compound & system & method & remark & mean Born dynamical charge of Eu [e] & mean Born dynamical charge of Hf [e] & mean Born dynamical charge of Zr [e] & mean Born dynamical charge of O [e] \\
\hline
tetragonal (P42/nmc) Hf0.5Zr0.5O2 with Eu on 12.5% of the cation sites and compensating vacancies on 3.12% of the O sites & stress-free, one quasi-random Hf14Zr14Eu4O62 cell & r²SCAN+rVV10 & the tetragonal cell is distorted, and is tetragonal only on average; nearer to cubic than to tetragonal & 4.08 & 5.24 & 5.35 & -2.66 \\